- N₂H₄* → NH₂NH* + H* on ethylbenzene-precovered Mo(110) (1.1 molecules/nm²), 1.75 nm² cell, PhEt: ethylbenzene: optB88-vdW//rev-vdW-DF2 (remark: not checked against measurements) surface reaction energy ΔE, each adsorbate in its own cell -1.28 eV
- reaction Ru(tmm)* + O* → Ru* + CH2C(CH2)CH2O* on Ru(10-15), tmm: trimethylenemethane: optB88-vdW//rev-vdW-DF2 (remark: this method puts whole depositions too far uphill) surface reaction energy ΔE, each adsorbate in its own cell 1.14 eV